| compound | space group | system | observed | functional | result |
|---|---|---|---|---|---|
| YCuAu2 | P4/mmm | - | - | DFT-HSE06 | energy of formation -0.39 eV per atom |
| VRhZn | P4/nmm | -3% equibiaxial strain in (001) | - | optB88-vdW | energy relative to the unstrained cell 17.57 meV/atom; mean in-plane stress, positive in tension -6.898 GPa |
| MoP | P-6m2 | +1.5% equibiaxial strain in (0001) | - | WC | density of states within about 0.2 eV of the Fermi level 0.432 states/eV per atom; mean Fermi velocity 5.729 10⁵ m/s; energy relative to the unstrained cell 7.628 meV/atom; mean in-plane stress, positive in tension 5.389 GPa |
| MgSO4 | F-43m | - | - | DFT-r2SCAN | energy relative to the Cmcm structure 71.69 meV/atom |
| Sb3AlSe2S2Te2 | Cm | - | - | TASK | hole mass (harmonic mean over directions) 0.480 m_e |
| HfZr2Pd | P4/mmm | - | - | DFT-r2SCAN | density of states within about 0.2 eV of the Fermi level 0.869 states/eV per atom; mean Fermi velocity 3.293 10⁵ m/s; Drude plasma energy (mean over directions) 3.927 eV; Drude plasma energy (in the basal plane) 4.078 eV; resistivity times mean free path, ρλ (mean over directions) 13.09 10⁻¹⁶ Ω m²; resistivity times mean free path, ρλ (in the basal plane) 12.57 10⁻¹⁶ Ω m² |
| Pt4Si5Ge3 | P-43m | - | - | SevenNet-l3i5 (machine-learned potential) | energy of formation -0.41 eV per atom |
| La2TeSeO6F2 | P1 | - | - | DFT-r2SCAN | mean distance from Te to its 3 nearest neighbours 1.871 Å |
| Zr2InN | R-3m | - | - | DFT (LDA) | volume 16.5 Å³ per atom |
| Sn2GeSSe5 | P3m1 | - | - | rVV10 | volume 25.2 Å³ per atom |
| Zn3Si | Pmm2 | - | - | DFT-HSE06 | computed band gap 0.00 eV |
| AgO2 | Immm | - | - | DFT-r2SCAN | density of states within about 0.2 eV of the Fermi level 0.991 states/eV per atom; Drude plasma energy (mean over directions) 3.093 eV; resistivity times mean free path, ρλ (mean over directions) 11.65 10⁻¹⁶ Ω m² |
| Cd2AsCl | I-42d | - | - | PBEsol+D3 | volume 27.0 Å³ per atom |
| B4P2AsSb | Pmm2 | - | - | GLLB-SC | hole mass (harmonic mean over directions) 0.271 m_e |
| CaNiCuSi2 | I-4m2 | - | - | MACE-MPA-0 (machine-learned potential) | lowest optical phonon at the zone centre (negative if imaginary) 107.7 cm⁻¹ |
| Mo2TiTe6 | R-3 | - | - | r²SCAN+rVV10 | density 7.061 g/cm³; mean distance to the nearest neighbour 2.733 Å; lattice constant a 6.227 Å; lattice constant c 21.12 Å; mean distance from the Mo site to its 6 nearest neighbours 2.745 Å |
| Ba2Zn4AlGaCd2 | Amm2 | - | - | BEEF-vdW | volume 25.1 Å³ per atom |
| InAlSb2 | R3m | +0.75% biaxial strain in the (0001) plane | In0.5Al0.5Sb (alloy, F-43m): hole mobility = 80 cm²/(V s) (298 K, p-type) | PBEsol on HSE06 bands+SOC | electron mobility at 300 K (mean over directions) 7813 cm²/(V s); electron mobility at 300 K (in the strained plane, on average) 8262 cm²/(V s); electron mobility at 300 K (normal to the strained plane) 6914 cm²/(V s); hole mobility at 300 K (mean over directions) 547.8 cm²/(V s); hole mobility at 300 K (in the strained plane, on average) 690.3 cm²/(V s); hole mobility at 300 K (normal to the strained plane) 262.9 cm²/(V s) |
| RbLiBr2 | Immm | - | - | DFT-r2SCAN | mean electron mass 0.39 electron masses |
| YSc2InN | P4/mmm | - | - | MS-B86bl | volume 19.6 Å³ per atom |
| HfCuGa5 | P4/mmm | - | - | DFT-HSE06 | energy of formation -0.21 eV per atom |
| Ca3Tl3SeS2Cl3 | Cm | uniaxial strain ε = +1% along [100] | - | rVV10 | computed band gap 2.37 eV |
| In3Ga5N8 | P3m1 | - | - | DFT-r2SCAN | computed smallest direct gap 0.692 eV |
| Cu2La2Sb2N | I4/mmm | - | - | r²SCAN+D3(BJ) | density of states within about 0.2 eV of the Fermi level 0.645 states/eV per atom |